compound	space group	functional	volume per atom [Å³/atom]
monoclinic F5 K5 O6 Ti3	P2₁/m	r2SCAN+rVV10	14.2